PBEsol gives B1 S3 Y1 in C2/m, No. 12 (under biaxial strain of +1.5% in the (001) plane) a cell volume per atom of 17.8 Å^3/atom.

LDA predicts that Ag2 Br6 Pb1 Sn1 in Cm, No. 8 (remark: doubtful: it includes the strain energy of another functional's geometry) has an E_form of -0.79 eV atom⁻¹.